Simulation summary

Within B2GP-PLYP-D3(BJ)//ωB97X-D3(BJ), the gas-phase dissociative electron attachment e⁻ + SnMe2I2 → SnMeI2 + CH3⁻ (remark: not checked against measurements) is found to have a 0 K thermochemical limit for the reaction of 2.76 eV.